First-principles data

With RPBE//rev-vdW-DF2, we obtain for the reaction Ru(CH2CHCH2)2(cod)* → Ru(cyclo[CCH2CH2CHCHCH2CH2CH])(CH2CHCH2)2* + H* on Ru(0001) precovered with 7.5 CO per nm² (1.59 nm² cell, cod: 1,5-cyclooctadiene) (remark: the barrier may be too high, as the path starts above the reactants' lowest state; the clean surface's value is doubtful) a transition-state energy relative to that on the clean surface, both referenced to the gas phase of 2.42 eV.